Calculated properties

r2SCAN+rVV10 predicts that Hg4CdO5 (C2) has a density of 10.71 g/cm³, an energy above competing phases of 9 meV/atom and a cohesive energy of 2.47 eV/atom. hybrid DFT (HSE06) gives NaCu5Se3 (P4/nmm) a density of 6.12 g/cm³ and an energy above competing phases of 32 meV/atom. DFT (r2SCAN) predicts that CaO2 (I4/mmm) (remark: the crystal is unstable) has an energy to give off O2 of -0.39 eV per molecule. DFT (r2SCAN) predicts that CsMnFeAs2 (Cccm) has a density of 5.11 g/cm³ and a cohesive energy of 3.41 eV/atom. r2SCAN+rVV10 gives Pb3Bi2Te2Se4 (R-3m) a formation energy of -0.5 eV per atom. hybrid DFT (HSE06) predicts that PdF2 (palladium difluoride) (Pbca) has a magnetic moment of 0.0 μB per atom. hybrid DFT (HSE06) gives Na2SiN2 (P42/mcm) a formation energy of -0.5 eV per atom. DFT (r2SCAN) predicts that AuMo3SeI5 (P-1) (without spin polarization) has a calculated band gap of 1.8 eV. DFT-PBE predicts that CsLi2GdI6 (R-3) has a density of 3.77 g/cm³, an energy above competing phases of 14 meV/atom and a cohesive energy of 2.94 eV/atom. DFT (r2SCAN) predicts that W3MnB4 (Pmm2) (no spin) has a calculated band gap of 0.0 eV. DFT (r2SCAN) predicts that FePd3H (Pm-3m) has a formation energy of -0.1 eV per atom. r2SCAN+U gives KMnGa2O5 (C2/m) a density of 4.59 g/cm³ and an energy above competing phases of 80 meV/atom. hybrid DFT (HSE06) gives CrIBr2 (C2/m) a narrowing of the HSE06 gap on aligning the spins of 0.24 eV and a HSE06 gap with parallel spins of 2.32 eV. r2SCAN+U predicts that K2CuCrF6 (Fm-3m) has a largest atomic moment of 2.51 μB, a magnetisation of 0.00 T and a lead of parallel spins over the best other order of -1 meV per magnetic atom. DFT-PBE gives Ta5WB4 (P4/m) a formation energy of -0.7 eV per atom. DFT-PBEsol predicts that Ca2Si (Fm-3m) has a volume of 30 Å³ per atom.